DFT results

rhombohedral In2GaAlP4 (R3m) was studied in AM05, where its formation energy from the elements equals -0.31 eV/atom.
Within RPA@r2SCAN, monoclinic Sc2ZnSnN4 (Pm) (remark: doubtful: it includes the strain energy of another functional's geometry) is found to have a formation energy from the elements of -0.88 eV/atom.